{"formula": "W-Rh compound WRh3", "sg": "P6_3/mmc", "xc": "r²SCAN", "resistivity at 300 K [μΩ cm]": 22}
{"formula": "titanium silicide Ti2Si", "sg": "P-62m", "xc": "GGA-PBEsol", "resistivity at 300 K [μΩ cm]": 28}
{"formula": "Ta-Mo-Cu-Pt compound TaMoCuPt", "sg": "Pmmm", "case": "on the lattice of TaMoIrPt", "xc": "r²SCAN", "resistivity at 300 K [μΩ cm]": 21}
{"formula": "Rh3Sn", "sg": "Pm-3m", "case": "on the lattice of Ni3Sn", "xc": "GGA-PBEsol", "resistivity at 300 K [μΩ cm]": 10}
{"formula": "Ba-Sr-Na compound Ba2SrNa", "sg": "Cmm2", "case": "on the lattice of Ba2SrCa", "xc": "GGA-PBEsol", "resistivity at 300 K [μΩ cm]": 57}
{"formula": "lanthanum ruthenium boride LaRu3B2", "sg": "P6/mmm", "xc": "GGA-PBEsol", "resistivity at 300 K [μΩ cm]": 31}
{"formula": "ZrPdGeSi", "sg": "Pmn21", "xc": "GGA-PBEsol", "remark": "doubtful", "resistivity at 300 K [μΩ cm]": 74}
{"formula": "Ag-Al compound AgAl", "sg": "P4_2/mmc", "xc": "GGA-PBEsol", "resistivity at 300 K [μΩ cm]": 9}
{"formula": "Pt7Mg", "sg": "Fm-3m", "xc": "GGA-PBEsol", "resistivity at 300 K [μΩ cm]": 9}
{"formula": "tantalum zirconium carbide Ta3ZrC4", "sg": "Pmmm", "xc": "GGA-PBEsol", "resistivity at 300 K [μΩ cm]": 19}
{"formula": "TaZr2Ge6", "sg": "C222", "xc": "r²SCAN", "resistivity at 300 K [μΩ cm]": 21}
{"formula": "VRh2Cu", "sg": "Ama2", "xc": "GGA-PBEsol", "resistivity at 300 K [μΩ cm]": 45}